Simulation summary

The ligand transfer O* + POCl3 → O-POCl2* + Cl*, which hands Cl to a top Si atom (originally bonded to 4 O) on amorphous SiO2 with 1.4 free OH per nm² (1.45 nm² cell) was studied in transition-state theory on HSE06-D3(BJ)//r²SCAN+rVV10 (remark: not checked against measurements; a lower path may exist; one patch of a glass that a learned potential made; the site is in a strained three-membered ring; the surface is metastable, as it has a lower form), where its log10 r (r in s⁻¹ per free site) from the gas phase at 1 Torr, 150 °C equals -17.4, its log10 r (r in s⁻¹ per free site) from the gas phase at 1 Torr, 250 °C equals -14.1, its log10 r (r in s⁻¹ per free site) from the gas phase at 1 Torr, 350 °C equals -11.8, its lg(k/s⁻¹) at 150 °C, reactant already adsorbed equals -16.2, its lg(k/s⁻¹) at 250 °C, reactant already adsorbed equals -10.8 and its lg(k/s⁻¹) at 350 °C, reactant already adsorbed equals -7.1.
Within transition-state theory on rev-vdW-DF2//r²SCAN+rVV10, the reaction Si3H8(g) → Si3H7* + H* (dissociative adsorption; Si3H7 goes to the Si rest atom and H to the Si adatom) at an adatom and the nearest rest atom (bare Si and bare Si) on clean silicon (111) surface with a 2×2 array of adatoms (slab model with a 1.54 nm² lateral cell) (remark: r2SCAN+rVV10 missed its lab check on barriers; a lower path may exist) is found to have a log10 r (r in s⁻¹ per free site), from the gas phase at 1 Torr and 400 °C of -0.5, a log10 r (r in s⁻¹ per free site), from the gas phase at 1 Torr and 600 °C of -0.2, a log10 r (r in s⁻¹ per free site), from the gas phase at 1 Torr and 800 °C of 0.0, a log10 r (r in s⁻¹ per free site), from the gas phase at 1 Torr and 1000 °C of 0.2, a common logarithm of the rate constant in s⁻¹ for the adsorbed reactant to cross the barrier at 400 °C of 7.5 and a common logarithm of the rate constant in s⁻¹ for the adsorbed reactant to cross the barrier at 600 °C of 8.5.
The etch step (*Ge)(*GeH)GeF2 + HF(g) → (*GeH)GeF3 + *GeH (HF breaking the Ge-Ge back bond; once the site has reacted with 1 HF) on H/Ge(110) at a coverage of one H on every top-layer Ge atom (simulation box with 1.36 nm² in-plane area) was studied in transition-state theory on rev-vdW-DF2//r²SCAN+rVV10 (remark: r2SCAN+rVV10 missed its lab check on barriers; a higher saddle may lie on the way), where its log₁₀ of the barrier-crossing rate (s⁻¹ per free site) from the gas phase at 25 °C and 1 Torr equals -14.3, its log₁₀ of the barrier-crossing rate (s⁻¹ per free site) from the gas phase at 250 °C and 1 Torr equals -6.9, its log₁₀ of the barrier-crossing rate (s⁻¹ per free site) from the gas phase at 600 °C and 1 Torr equals -3.0, its log10 of the rate constant in s⁻¹ for passage from the adsorbed state through the TS at 25 °C equals -10.5, its log10 of the rate constant in s⁻¹ for passage from the adsorbed state through the TS at 250 °C equals -0.9 and its log10 of the rate constant in s⁻¹ for passage from the adsorbed state through the TS at 600 °C equals 4.2.
The etch step (*Ge)2GeCl2 + HCl(g) → (*Ge)GeCl3 + *GeH (HCl breaking the Ge-Ge back bond; once the site has reacted with 1 HCl) on Cl-terminated Si0.5Ge0.5(100)-(2×1) with one Cl per dimer atom (Ge site, nearest neighbors before the step: Cl 2.17 Å, Cl 2.18 Å, Ge 2.45 Å, Ge 2.46 Å, bond broken: 2.46 Å, cell area: 1.22 nm²) was studied in transition-state theory on rev-vdW-DF2//r²SCAN+rVV10 (remark: r2SCAN+rVV10 missed its lab check on barriers; includes the strain of a crowded layer; one random arrangement of the alloy), where its log₁₀ of the barrier-crossing rate (s⁻¹ per free site) from the gas phase at 25 °C and 1 Torr equals -17.6, its log₁₀ of the barrier-crossing rate (s⁻¹ per free site) from the gas phase at 250 °C and 1 Torr equals -8.9, its log₁₀ of the barrier-crossing rate (s⁻¹ per free site) from the gas phase at 600 °C and 1 Torr equals -4.1, its log10 of the rate constant in s⁻¹ for passage from the adsorbed state through the TS at 25 °C equals -11.7 and its log10 of the rate constant in s⁻¹ for passage from the adsorbed state through the TS at 250 °C equals -2.0.
Within transition-state theory on r²SCAN+rVV10, the etch step (*N)2(*NH)Si(NH2) + HCl(g) → (*N)2(*NH)SiCl + NH3(g) (HCl replacing NH2) on β-Si3N4(0001) with 6.0 NH2 and 6.0 NH per nm² (1.50 nm² cell) (remark: this method missed its lab check on barriers; a higher saddle may lie on the way; the saddle covers only a later part of the step) is found to have a log10 r (r in s⁻¹ per free site) from the gas phase at 1 Torr, 250 °C of -6.6, a log10 r (r in s⁻¹ per free site) from the gas phase at 1 Torr, 600 °C of -2.9, a lg(k/s⁻¹) at 25 °C, reactant already adsorbed of -18.7, a lg(k/s⁻¹) at 250 °C, reactant already adsorbed of -5.1 and a lg(k/s⁻¹) at 600 °C, reactant already adsorbed of 2.3.